SrPdAgSi2(100) (space group No. 119), t_film = 8.7 Å | r2SCAN+rVV10 | electronic DOS in a window of about ±0.2 eV centered on the Fermi energy 0.520 states/eV per atom
BaPdAg2(11-20) (space group No. 166), t_film = 6.9 Å | PBEsol | electronic DOS in a window of about ±0.2 eV centered on the Fermi energy 0.564 states/eV per atom
RuRh3(10-10) (space group No. 194), t_film = 9.3 Å | PBEsol (remark: doubtful) | electronic DOS in a window of about ±0.2 eV centered on the Fermi energy 1.710 states/eV per atom
Co(10-11) (space group No. 191), t_film = 9.8 Å | r2SCAN | electronic DOS in a window of about ±0.2 eV centered on the Fermi energy 0.848 states/eV per atom | spin polarization near E_F -71.31 % | maximum local spin moment 2.010 μ_B
Cd2SnGeAs4 (space group I-42m) | LDA | electronic DOS in a window of about ±0.2 eV centered on the Fermi energy 0.131 states/eV per atom
Th2Pd2In(100) (space group No. 127), t_film = 7.8 Å | r2SCAN | electronic DOS in a window of about ±0.2 eV centered on the Fermi energy 0.730 states/eV per atom
Ba2MgAu, slab cut parallel to the (110) plane, ~8 Å thick, indexed on the ordered crystal's axes, outermost Au replaced by Cu | rev-vdW-DF2 | electronic DOS in a window of about ±0.2 eV centered on the Fermi energy 1.152 states/eV per atom
V3Ru2 (space group No. 123) | r2SCAN | electronic DOS in a window of about ±0.2 eV centered on the Fermi energy 1.067 states/eV per atom
Cu2Al(10-10) (space group No. 164), t_film = 10.7 Å | MS-B86bl | electronic DOS in a window of about ±0.2 eV centered on the Fermi energy 0.328 states/eV per atom
Hf6Al2N (space group Fm-3m), (111) surface, 10.0 Å film | r2SCAN | electronic DOS in a window of about ±0.2 eV centered on the Fermi energy 0.973 states/eV per atom
Sc6GeS5(010) (space group No. 12), t_film = 5.5 Å | PBEsol | electronic DOS in a window of about ±0.2 eV centered on the Fermi energy 0.398 states/eV per atom
Sr2PtI(001) (space group No. 11), t_film = 9.0 Å | HSE06 | electronic DOS in a window of about ±0.2 eV centered on the Fermi energy 0.277 states/eV per atom
CaCo2Sb2(100) (space group No. 139), t_film = 8.5 Å | HSE06 | electronic DOS in a window of about ±0.2 eV centered on the Fermi energy 0.146 states/eV per atom | spin polarization near E_F 83.15 % | maximum local spin moment 1.808 μ_B
WMo2Ge6 (space group Fmmm) | LDA | electronic DOS in a window of about ±0.2 eV centered on the Fermi energy 0.246 states/eV per atom
TiPt2Zn2 (space group No. 12) | mBEEF | electronic DOS in a window of about ±0.2 eV centered on the Fermi energy 0.458 states/eV per atom
Ba2Pt6GeAs(11-20) (space group No. 166), t_film = 10.0 Å | r2SCAN+SOC | electronic DOS in a window of about ±0.2 eV centered on the Fermi energy 0.406 states/eV per atom
CuAu2Te4 (space group C2/m), (001) surface, 12.1 Å film | r2SCAN | electronic DOS in a window of about ±0.2 eV centered on the Fermi energy 0.484 states/eV per atom
RuPtNi2Al2(110) (space group No. 99), t_film = 7.9 Å | HSE06 | electronic DOS in a window of about ±0.2 eV centered on the Fermi energy 0.435 states/eV per atom
RhGe4(10-10) (space group No. 152), t_film = 3.6 Å | r2SCAN | electronic DOS in a window of about ±0.2 eV centered on the Fermi energy 0.420 states/eV per atom
Nb4N5(100) (space group No. 87), t_film = 10.2 Å | HISS+SOC | electronic DOS in a window of about ±0.2 eV centered on the Fermi energy 0.213 states/eV per atom
TaPtCuZn(110) (space group No. 216), t_film = 4.3 Å | PBEsol | electronic DOS in a window of about ±0.2 eV centered on the Fermi energy 0.806 states/eV per atom
ordered YAs0.5Sb0.5, slab cut parallel to the (11-20) plane, ≈8-Å-thick layer, indices in the ordered crystal's lattice basis | LDA | electronic DOS in a window of about ±0.2 eV centered on the Fermi energy 0.153 states/eV per atom
Pd7CuAs2(100) (space group No. 139), t_film = 5.9 Å | PBEsol | electronic DOS in a window of about ±0.2 eV centered on the Fermi energy 0.448 states/eV per atom
RhSn2(101) (space group No. 140), t_film = 8.5 Å | r2SCAN (remark: doubtful) | electronic DOS in a window of about ±0.2 eV centered on the Fermi energy 0.533 states/eV per atom
HfAg (space group P4/nmm), (001) surface, 19.6 Å film | GAM | electronic DOS in a window of about ±0.2 eV centered on the Fermi energy 0.971 states/eV per atom
V4NiGa(100) (space group No. 65), t_film = 3.9 Å | r2SCAN+rVV10 | electronic DOS in a window of about ±0.2 eV centered on the Fermi energy 1.239 states/eV per atom
Sc3CoCu2 (space group P4/mmm), (110) surface, 8.9 Å film | r2SCAN+rVV10 | electronic DOS in a window of about ±0.2 eV centered on the Fermi energy 0.733 states/eV per atom | spin polarization near E_F 2.22 % | maximum local spin moment 1.390 μ_B
Zr3Nb2N5 (space group C2/m) | vdW-DF-C09 | electronic DOS in a window of about ±0.2 eV centered on the Fermi energy 0.320 states/eV per atom
YPt4Ge, (001) film, about 14 Å thick (on the ordered crystal's own axes), with Lu for the outermost Y | r2SCAN | electronic DOS in a window of about ±0.2 eV centered on the Fermi energy 0.377 states/eV per atom
Ti2WAl (space group Fm-3m), (110) surface, 11.1 Å film | AM05 | electronic DOS in a window of about ±0.2 eV centered on the Fermi energy 0.952 states/eV per atom
RuH(110) (space group No. 225), t_film = 9.8 Å | HISS | electronic DOS in a window of about ±0.2 eV centered on the Fermi energy 0.465 states/eV per atom
Zr2Pd4ZnAl(10-10) (space group No. 164), t_film = 7.4 Å | r2SCAN | electronic DOS in a window of about ±0.2 eV centered on the Fermi energy 0.513 states/eV per atom